DFT results

At the HSE06+D3(BJ) level, GaBiSe (space group P21/m) shows a ΔHf of -0.35 eV/atom.
According to LDA, ordered WOI0.5Br1.5 (space group P1) has an electronic density of states near the Fermi level (within about 0.2 eV) of 0.279 states/eV per atom.
At the HLE16 level, Cs2TlCl5 (space group I4mm) shows an effective mass of electrons of 1.18 m0.
According to HSE, Mg3ZnO4 (space group Cmmm) (+2% biaxial strain in the (001) plane, other dimensions held) has a computed band gap of 4.90 eV.
At the rVV10 level, ZrW2S6 (space group C2/m) shows a ΔHf of -0.99 eV/atom.
According to HSE, SrTaN2 (space group R-3m) (remark: without LO-TO splitting) has a highest Γ-point phonon frequency of 608 1/cm.
At the r²SCAN level, lanthanum oxybromide (space group P4/nmm) (external pressure of 1 GPa) (remark: without LO-TO splitting) shows a highest Γ-point phonon frequency of 452 1/cm.
According to HSE12s+SOC, cubic perovskite BaMoO3 (space group Pm-3m) (-3% uniaxial strain along [111], other dimensions held) has a lowest optical-branch frequency at the BZ center (negative for an imaginary mode) of 152.7 1/cm.